Formula & Space group & Case & Theory & Remark & Result \\
\hline
Ga$_{2}$Ag$_{2}$TeS$_{3}$ & C2 & - & r²SCAN & signs depend on the cell's orientation & 12 component of the linear electro-optic tensor r 1.48 pm/V; 61 component of the linear electro-optic tensor r 0.76 pm/V \\
Sr3(AsO4)2 & R-3m & holes & r2SCAN + spin-orbit coupling & - & 900 K Seebeck coefficient when doped to 1e+18 carriers per cubic centimeter 858 uV/K; 900 K Seebeck coefficient when doped to 1e+19 carriers per cubic centimeter 660 uV/K; 900 K Seebeck coefficient when doped to 1e+20 carriers per cubic centimeter 462 uV/K; 900 K Seebeck coefficient when doped to 1e+21 carriers per cubic centimeter 266 uV/K \\
Sc$_{7}$BCl$_{12}$ & R3 & - & r²SCAN & - & Sc c-axis RMS displacement at 298 K 0.093 angstrom; rms thermal displacement of Sc atoms normal to the c axis at 298 K 0.094 angstrom; B c-axis RMS displacement at 298 K 0.090 angstrom; rms thermal displacement of B atoms normal to the c axis at 298 K 0.091 angstrom; Cl c-axis RMS displacement at 298 K 0.111 angstrom; rms thermal displacement of Cl atoms normal to the c axis at 298 K 0.112 angstrom \\
Ag2TeS & Cmc21 & electrons & r2SCAN + spin-orbit coupling & The undoped crystal's own electrons and holes change the coefficient by 10 μV/K or more up to 10²⁰ per cm³ at 300 K, up to 10²¹ at 600 K and up to 10²¹ at 900 K, and the second set's often at heavier doping and lower temperature too. Those values hang on the overlap, and on giving electrons and holes the same relaxation time. r2SCAN can close a real gap. HSE06 gives these bands no gap & 300 K Seebeck coefficient when doped to 1e+18 carriers per cubic centimeter -17 uV/K; 300 K Seebeck coefficient when doped to 1e+19 carriers per cubic centimeter -17 uV/K; 300 K Seebeck coefficient when doped to 1e+20 carriers per cubic centimeter -17 uV/K; 300 K Seebeck coefficient when doped to 1e+21 carriers per cubic centimeter -16 uV/K \\